Simulation summary

Task: estimate the HSE06 result for a Ti–C defect pair (Ti_Zr–C_O) in monoclinic ZrO2 (remark: the host may rearrange around C_O(+4)).
Answer: pairing energy (positive if bound) for C_O^+4 + Ti_Zr^0 -> (C_O-Ti_Zr)^+4 1.07 eV

Q: What does r²SCAN give for a F–C defect pair (F_i–C_O) in m-HfO2 (remark: C_O–F_i(+4) can rearrange into a lower defect; C_O–F_i can rearrange into a lower defect; F_i can rearrange into a lower defect)?
A: The pairing energy (positive if bound) for C_O^+5 + F_i^-1 -> (C_O-F_i)^+4 is 2.91 eV.